Simulation summary

1. gas-phase reaction Al(N(CH3)2)2(EtCp) → Al(N(CH3)2)2 + EtCp: CCSD(T)//PBE0-D3(BJ) (remark: not checked against measurements) reaction enthalpy at 298 K 313.6 kJ/mol